DFT results

Compound	Space group	System	Theory	Remark	Total spin population on the Ge atoms [electrons]	Total spin population on the O atoms [electrons]	Total spin population on the Y atoms [electrons]
alpha-quartz GeO2	P3121, No. 152	Y_Ge, spin-1 center in the +1 charge state, symmetry close to C1	PBEsol on HSE06 geometries	a lower, rearranged state exists; the ground state is unsure	-0.01	2.02	-0.01